{"compound": "hydroxylated wurtzite ZnO(0001), with 5.6 bridging OH per nm²", "system": "surface Zn atom (bonded to 3 O, and to I of the adsorbate; 1.2 Å below the adsorbate-free surface's top heavy atom; one of 2 alike) beside reacted SiH2I2 (split into SiH2 (on O) and 2 × I (on Zn)), coverage 0.92 per nm²", "method": "r2SCAN ΔSCF on r2SCAN+rVV10 geometries", "remark": "its lab check passed, but had no case like this; the slab has an unscreened polarization field; the slab's own field lowers the top's lines by roughly 0.2 eV against the substrate's; its calibration, in a metal, may not carry over; other products may be lower", "Zn 2p3/2 BE (vs. E_vac of the adsorbate-free surface, one-point calibration to experiment) [eV]": 1024.40}